Computed values

According to optB88-vdW//rev-vdW-DF2, the I-transfer step from adsorbed MoI₃ to the Mo(321) surface, MoI₃* → MoI₂* + I* (remark: this method puts whole depositions too far uphill; a bond is so stretched that an adsorbate may be little more than its pieces) has a reaction energy relative to isolated adsorbed species, without coadsorbate interactions of -0.14 eV.
At the RPBE//rev-vdW-DF2 level, the step from cyclo[CCH(O)CH₂CH₂CHCH]* and O* (initial state) to cyclo[CCH(O)CH₂CHCHCH]* and OH* (final state) on the Ru(101̄1) facet (remark: not checked against measurements) shows a reaction energy relative to isolated adsorbed species, without coadsorbate interactions of 0.28 eV.
According to rev-vdW-DF2, NiAl(110), Al/Ni-terminated: cyclo[C(CCH₃)CHCHCHCH]* → cyclo[C(CCH₃)CCHCHCH]* + H* (remark: not checked against measurements) has a reaction energy relative to isolated adsorbed species, without coadsorbate interactions of -0.01 eV.
According to optB88-vdW//r²SCAN+rVV10, the reaction [CH3O]* + Ru(PhEt)(Et-chd) → [CH3O]Ru(PhEt)* + Et-chd (Ru(PhEt)(Et-chd) = (1-ethyl-1,4-cyclohexadiene)(ethylbenzene)ruthenium) at a full inhibitor layer of trimethoxy(propyl)silane (bound by Si(nPr)(OMe)3 → SiC5H13O2* + CH3O*; 1.7 per nm²), less one molecule per cell, on bare TiN(100) (1.78 nm² cell) (remark: not checked against measurements; a spectator ligand has slipped on or left its metal) has an energy of the adsorbed products relative to the separated reactants of 0.91 eV.
At the optB88-vdW//rev-vdW-DF2 level, the reaction Ti(C2H4)(CH3)Cl2* → Ti(CH3)Cl2* + C2H4* on Al-terminated γ-TiAl(110) (remark: this method puts whole depositions too far uphill) shows a reaction energy relative to isolated adsorbed species, without coadsorbate interactions of 0.59 eV.
At the HSE06-D3(BJ)//r²SCAN+rVV10 with a CCSD(T) cluster correction level, the etch step (*O)2SiF2 + HF(g) + NH3(g) → (*O)SiF3 + *OH + NH3(g) (HF breaking the Si-O back bond, with NH3 as the proton's relay) on a-SiO₂ with F at an areal density of 4.1 × 10¹⁴ cm⁻² (fourfold-coordinated Si, initially 1.56/1.58 Å from its F neighbors and 1.60/1.61 Å from its O neighbors, 1.61 Å bond dissociates, 1.45 nm² simulation cell) (remark: not checked against measurements; one patch of a glass that a learned potential made; one site of one small amorphous model; the surface is metastable, as it has a lower form) shows a ΔE (separated reactants → separated products) of -0.30 eV, an energy change on forming the adsorbed products from the separated reactants of -0.98 eV and an energy required to desorb the volatile reaction product of 0.67 eV.
According to HSE06-D3(BJ)//r²SCAN+rVV10, the etch step (*Si)2(*SiF)SiF → (*Si)2SiF2 + *Si (F moving from its neighbour; once the site has reacted with 1 F2) on bare Si(100), with buckled dimers (p(2×2)) (1.18 nm² cell) (remark: not checked against measurements; other bonds change too) has a reaction energy (to the product, at the best site found) of 1.47 eV.
At the r²SCAN+rVV10 level, the reaction SiH2I2 → SiHI* + H* + I* (in which further bonds part too) on bare (110) face of tungsten (1.13 nm² supercell) (remark: not checked against measurements; other bonds change too) shows an energy of the adsorbed products relative to the separated reactants of -5.45 eV.
According to optB88-vdW//rev-vdW-DF2, the reaction SiHN(C(CH3)(NCH3))(CH3)* → SiN(C(CH3)(NCH3))(CH3)* + H* on Ir(111) (remark: not checked against measurements) has a reaction energy relative to isolated adsorbed species, without coadsorbate interactions of 0.08 eV.
At the r²SCAN+rVV10 level, the reaction O-H* + Hf(MeCp)2Me(OMe) → O-Hf(MeCp)2(OMe)* + CH4 (Hf(MeCp)2Me(OMe) = methoxo(methyl)bis(methylcyclopentadienyl)hafnium) at a full inhibitor layer of butanethiol (bound by BuSH + OH* → C4H9S* + H2O; 3.3 per nm²) on amorphous HfO₂ with 6.7 OH per 100 Å² of surface (1.19 nm² supercell) (remark: not checked against measurements; a surface atom is drawn up, over an unknown barrier; one patch of a glass that a learned potential made; the separated products may be too high) shows a ΔE_rxn (separated reactants → separated products) of -0.43 eV.
According to RPBE//rev-vdW-DF2, the reaction Ir(CH3)F5* → IrF5* + CH3* on Al/Ir-terminated IrAl(110) (remark: this method puts whole depositions too far uphill) has a reaction energy relative to isolated adsorbed species, without coadsorbate interactions of -0.83 eV.
According to RPBE//r²SCAN+rVV10, the reaction SiHCl(g) → SiHCl* (addition to dangling bonds; the Si atom bridges the two sites) at an atom of a step's edge and the lower terrace's nearest (bare Si and bare C) on 4H-SiC(0001̄) with bilayer-height steps and H termination away from the reaction site (2.62 nm² surface cell) (remark: not checked against measurements) has a reaction energy relative to the separated reactants of -3.94 eV.
According to r²SCAN+rVV10, the reaction Si-CH3 + HCl → Si-Cl + CH4 of one molecule with one Si-CH3 bond in amorphous organosilicate dielectric (SiCOH) averaging 0.33 methyl groups per silicon atom (simulated as Si₃₀C₁₀O₅₅H₃₀) (one site picked for a low-lying TS, d(Si–C) = 1.84 Å, attacked Si bound to 3 O + 1 C, leaving C to 3 H + 1 Si, ∠Si–C–X = 111°, 111°, 111°) (remark: this method missed its lab check on reaction energies; the glass is a bond-switching model) has an E(reacted glass) + E(gas-phase by-product) − E(pristine glass) − E(gas-phase reactant) of -1.02 eV.
At the rev-vdW-DF2 level, COH(ads) → CO(ads) + H(ads) on Ni-terminated δ-Ni₂Si(100) (axes b < a < c) (remark: not checked against measurements) shows a reaction energy relative to isolated adsorbed species, without coadsorbate interactions of -1.57 eV.
According to r²SCAN+rVV10//rev-vdW-DF2, the reaction Rh(cod)(Cp)* → Rh(cod)* + (Cp)* on Rh(111) (cod: 1,5-cyclooctadiene) (remark: this method puts whole depositions too far uphill; the slab's lower magnetic state isn't used) has a reaction energy relative to isolated adsorbed species, without coadsorbate interactions of -2.19 eV.
According to optB88-vdW//r²SCAN+rVV10, the reaction O-H* + MoCl5 → O-MoCl4* + HCl at a full inhibitor layer of butylphosphonic acid (bound by BuPO3H2 + OH* → PC4H10O3* + H2O; 1.4 per nm²) on native oxide of tungsten, modeled as amorphous WO₃ with 4.1 OH per nm² (1.46 nm² supercell) (remark: not checked against measurements; one patch of a glass that a learned potential made; the separated products may be too high) has a ΔE_rxn (separated reactants → separated products) of 0.43 eV.
According to rev-vdW-DF2, CNC(CH₃)NC* → CNC(CH₂)NC* + H* on Co/Si-terminated CoSi(100) (remark: not checked against measurements) has a reaction energy relative to isolated adsorbed species, without coadsorbate interactions of 0.23 eV.
According to RPBE//r²SCAN+rVV10, the ligand transfer F* + AlCl(CH3)2 → CH3* + AlFCl(CH3), which hands CH3 to a top Al atom (originally bonded to 3 O and 3 F) on F-terminated α-Al₂O₃(0001) (15.3 F/nm²) (1.37 nm² surface cell) (remark: not checked against measurements; a surface atom is also pulled from its site; the product has a lower form) has a ΔE_rxn (separated reactants → separated products) of 1.42 eV and a reaction energy of the product desorption step of 0.66 eV.
According to rev-vdW-DF2, the surface reaction CH₃F* → CH₃* + F* on the Si-terminated PtSi(011) surface (axes b < a < c) (remark: not checked against measurements) has a reaction energy relative to isolated adsorbed species, without coadsorbate interactions of -3.27 eV.
According to rev-vdW-DF2, Ti(CH₃)* → Ti(CH₂)* + H* on the Al-terminated Al₃Ti(110) surface (remark: this method puts whole depositions too far uphill; the program warned about an electronic state) has a reaction energy relative to isolated adsorbed species, without coadsorbate interactions of 0.15 eV.
At the rev-vdW-DF2 level, the reaction MoO2Br2* + SiCl3* → MoO2Br* + SiBrCl3* on Si-terminated tetragonal MoSi2(112) (remark: this method puts whole depositions too far uphill; the surface itself rearranges) shows a reaction energy relative to isolated adsorbed species, without coadsorbate interactions of 0.46 eV.
According to HSE06-D3(BJ)//r²SCAN+rVV10, the reaction As (adatom) + Si (top layer) → As (top layer) + Si (adatom) (an adatom's exchange into the top layer) on clean strained-Si (001) surface (2×1, +1.5% in-plane strain) (2.44 nm² surface cell) (remark: not checked against measurements; a bare dimer is flat rather than buckled in some state; on this stretched face a flat dimer may be lower) has an energy change of the reaction of -0.32 eV.
According to rev-vdW-DF2//r²SCAN+rVV10, the reaction Ru(tmm)(CO)3 → Ru(tmm)(CO)2* + CO* (Ru(tmm)(CO)3 = tricarbonyl(trimethylenemethane)ruthenium) at a full inhibitor layer of hexanethiol (bound by HexSH → C6H13S* + ½ H2; 6.1 per nm²), less one molecule per cell, on bare (111) face of copper (1.48 nm² supercell) (remark: not checked against measurements; the inhibitors move aside, over an unknown barrier) has an energy of the adsorbed products relative to the separated reactants of 2.55 eV.
At the ωB97M-V//r²SCAN+rVV10 level, the reaction N-H* + Hf(OtBu)4 → N-Hf(OtBu)3* + tBuOH (Hf(OtBu)4 = tetrakis(tert-butoxo)hafnium) at a full inhibitor layer of acetylacetone (enol) (bound by Hacac + NH2* → C5H7O2* + NH3; 3.4 per nm²), less one molecule per cell, on amorphous Si₃N₄ surface with 4.3 NH₂ nm⁻² and 4.3 NH nm⁻² (1.16 nm² supercell) (remark: not checked against measurements; its edge-sharing tetrahedra may be unusually reactive; one patch of a glass that a learned potential made; the slab has a lower form) shows an energy of the adsorbed products relative to the separated reactants of 2.03 eV and a ΔE_rxn (separated reactants → separated products) of 1.09 eV.